First-principles data

formula & space group & case & method & remark & surface energy γ [J m-2] \\
\hline
α-lanthanum(0001) & - & - & DFT-PBE & - & 0.70 \\
Ge2 La2 Th1(1 1 0) & P4/mbm, No. 127 & - & DFT-r2SCAN & - & 1.15 \\
Au1 Li1 Mg1 Sn1(3 3 1) & F-43m, No. 216 & - & DFT-r2SCAN & - & 0.51 \\
Ac1 P1 Pt1(10-12) & P63/mmc, No. 194 & - & DFT-r2SCAN & - & 0.94 \\
C15 ScIr2 & Fd-3m & (111) surface & DFT-PBE & - & 2.08 \\
B6 Ni12 Sr1(12-32) & R-3m, No. 166 & no spin & DFT-r2SCAN & - & 2.14 \\
Sr2ScRh3 & Immm & (001) surface & DFT-r2SCAN & - & 0.37 \\
lead(II) hydroxide(11-20) & P-3m1, No. 164 & - & r²SCAN+rVV10 & perhaps lowered by a distortion & 0.11 \\
CsAu2Ge2 & Cmcm & (001) surface & DFT-PBE & - & 0.22 \\
Ca2 Na3 O6 Ta1(0 1 0) & Fddd, No. 70 & - & r²SCAN+rVV10 & - & 0.94 \\
B1 Ir3 Sr1(1 0 0) & Pm-3m, No. 221 & another cut & r²SCAN+rVV10 & - & 2.23 \\
Ni2 Sn1 Zr1(1 1 1) & Fm-3m, No. 225 & no spin & DFT-r2SCAN & - & 1.74 \\
Ir4Cd2B3 & Amm2 & (001) surface & r²SCAN+rVV10 & - & 0.93 \\
Os2Be & I4/mcm & (110) surface & DFT-PBE & - & 3.19 \\
Ge1 Pt2(1 1 2) & Pnma, No. 62 & - & DFT-r2SCAN & - & 1.23 \\
P1 Pd1 Sm1(0001) & P63/mmc, No. 194 & - & DFT-r2SCAN & - & 1.53 \\
Ac3 In1(1 0 0) & Pm-3m, No. 221 & - & r²SCAN+rVV10 & - & 0.77 \\
Au4 Cs1 In1 S4(1 1 1) & P42/nmc, No. 137 & - & r²SCAN+rVV10 & perhaps lowered by a distortion & 0.49 \\
B6 Ni12 Ra1(1 1 0) & Cmcm, No. 63 & no spin & DFT-r2SCAN & - & 1.79 \\
AlB2-type zirconium diboride(10-11) & - & - & DFT-PBE & - & 2.86 \\
N2 Nd1 Pa1 Se1(2 0 1) & P2/m, No. 10 & - & DFT-r2SCAN & - & 0.81 \\
N2 Nd4 Se3(2 0 -1) & C2/m, No. 12 & - & DFT-r2SCAN & - & 0.70 \\
Ca3 H2 La8 N9(4 0 1) & C2/m, No. 12 & - & r²SCAN+rVV10 & - & 0.89 \\
Ge1 In1 O6 Sb1(0001) & P312, No. 149 & - & r²SCAN+rVV10 & - & 1.55 \\